Simulation summary

a film of LaMg(100) (Pm-3m) on NdOCl(001) (P4/nmm) was studied in r2SCAN+rVV10 (remark: this method failed a lab check: work of separation), where its work of separation equals 0.621 J/m².